Simulation summary

GaAlAs2:Cd (P-4m2, 12.5% of Al sites, [Cd] = 1.4×10²¹ cm⁻³), atomically ordered alloy, neutral dopants on a regular lattice, r2SCAN cell of the dopant-free crystal, SOC off
functional: r2SCAN
remark: the same calculation in HSE06 missed its lab check
c-axis optical mass m*_opt (undoped host, rigid bands, same hole concentration): 0.510 mₑ
hole optical effective mass perpendicular to c from the rigid bands of the pristine host at equal carrier density: 0.510 mₑ